Calculated properties

Calculations on the (10-10) surface of Ca3IrAl3Si2 (space group P-62m) (17.8 Å film) with r²SCAN+rVV10 yield a calculated bandgap energy of 0.00 eV.
Calculations on the (0 0 1) face of rock-salt ThC (5.3 Å film) with hybrid DFT (HSE06) yield a calculated bandgap energy of 0.00 eV. As measured, bulk ThC (Fm-3m) has a band gap of 0 eV (a metal, no gap).
With hybrid DFT (HSE06), we obtain for the (1 0 0) face of SrZnOTe (space group Cmc21) (10.6 Å film) a calculated bandgap energy of 2.93 eV.
With DFT (r2SCAN), we obtain for ordered Ba0.5Sr0.5Cd (space group R3m) a calculated bandgap energy of 0.00 eV.
With DFT (PBEsol), we obtain for MgLa2N2 (space group I4/mmm) a calculated bandgap energy of 0.00 eV.
Calculations on the (1 0 1) face of La3Ti2N6 (space group I4/mmm) (11.6 Å film) with HISS yield a calculated bandgap energy of 0.00 eV.
Calculations on the (100) surface of Li4OBr2 (space group I4/mmm) (3.9 Å film) with hybrid DFT (HSE06) yield a calculated bandgap energy of 5.11 eV.
Calculations on VNi2Ga (space group I4/mmm) with PBEsol+DMFT yield a calculated bandgap energy of 0.00 eV.
Calculations on the (001) surface of Au6CuIn2 (space group P42/mnm) (6.0 Å film) with HISS yield a calculated bandgap energy of 0.00 eV.
Calculations on the (11-20) face of ordered Sn0.8Ge0.2Te (space group R-3m) (4.4 Å film) with mBEEF yield a calculated bandgap energy of 0.69 eV.
With HISS, we obtain for Ag2SeO4 (space group Fddd) a calculated bandgap energy of 3.31 eV.
With HSEsol, we obtain for the (1 1 0) face of CaLa5 (space group P4/mmm) (10.3 Å film) a calculated bandgap energy of 0.00 eV.
Calculations on ordered Al0.125In0.375Ga0.5P0.75Sb0.25 (space group Pm) with r²SCAN-L yield a calculated bandgap energy of 0.00 eV.
With DFT (PBEsol), we obtain for the (1 1 0) face of IrRh2Ni2Al5 (space group P4/mmm) (8.3 Å film) a calculated bandgap energy of 0.00 eV.
Calculations on the (1 1 0) face of Ca2Pd3 (space group Cmce) (7.0 Å film) with hybrid DFT (HSE06) yield a calculated bandgap energy of 0.00 eV.
Calculations on Li2TlAsSeS3 (space group Cm) with MS-PBEl yield a calculated bandgap energy of 1.51 eV.
With r²SCANh, we obtain for Sr3Pb2Nb4O15 (space group P3m1) a calculated bandgap energy of 4.04 eV.
With r²SCAN+SOC, we obtain for the (100) surface of BaMgAg2In (space group I-4m2) (6.8 Å film) a calculated bandgap energy of 0.00 eV.
With r²SCAN+SOC, we obtain for the (100) surface of CuSn2 (space group Pnma) (10.7 Å film) a calculated bandgap energy of 0.00 eV.
Calculations on ordered AlP0.4As0.4Sb0.2 (space group Cm) with HSE12s yield a calculated bandgap energy of 1.43 eV.
Calculations on the (0 0 1) face of PtBiSe (space group P213) (6.4 Å film) with hybrid DFT (HSE06) yield a calculated bandgap energy of 0.66 eV. Experimentally, bulk PtBiSe (pyrite type) has a band gap of 0 eV (a metal, no gap).
Calculations on Hf10NiPd (space group C2/m) with MVS yield a calculated bandgap energy of 0.00 eV.
With hybrid DFT (HSE06), we obtain for a thin film exposing the (100) face of BaFeSi3 (about 8 Å thick (on the ordered crystal's own axes), with Co for the outermost Fe) a calculated bandgap energy of 0.00 eV.
With hybrid DFT (HSE06), we obtain for the (010) surface of BaAg2Te2 (space group Pnma) (4.6 Å film) a calculated bandgap energy of 2.23 eV.